Compound; Symmetry; Functional; Remark; Pugh's ratio B/G; Longitudinal sound velocity [km s⁻¹]; Sound velocity v_T (shear mode) [km s⁻¹]; Average speed of sound [km s⁻¹]; T_Debye [K]; Minimum lattice contribution to the thermal conductivity [W/mK]
plutonium dodecaboride; Fm-3m, No. 225; DFT-r2SCAN; -; 0.99; 9.40; 6.16; 6.75; 1003; 3.0
Ru4ZnSi3; P4/mmm; DFT-r2SCAN; metallic, and in good metals electrons carry most of the heat; 2.19; 6.79; 3.62; 4.05; 519; 1.4
Y5ZrRu6; Immm, No. 71; DFT-r2SCAN; metallic, and in good metals electrons carry most of the heat; 2.31; 4.96; 2.60; 2.91; 324; 0.79
Ag3Cu3P2S8; P1; DFT-r2SCAN; -; 3.15; 4.75; 2.24; 2.52; 281; 0.72
UPdSn; P6_3/mmc, No. 194; DFT-r2SCAN; metallic, and in good metals electrons carry most of the heat; 2.06; 3.85; 2.09; 2.33; 252; 0.59
SrPdAgAs2; P4/nmm; DFT-r2SCAN; metallic, and in good metals electrons carry most of the heat; 2.64; 4.14; 2.08; 2.33; 251; 0.61
La3Pd4Ga2; C2/m, No. 12; DFT-r2SCAN; metallic, and in good metals electrons carry most of the heat; 4.02; 3.75; 1.62; 1.83; 194; 0.49
potassium sulfamate; Pbcm, No. 57; DFT-r2SCAN; -; 2.05; 4.35; 2.36; 2.64; 338; 0.93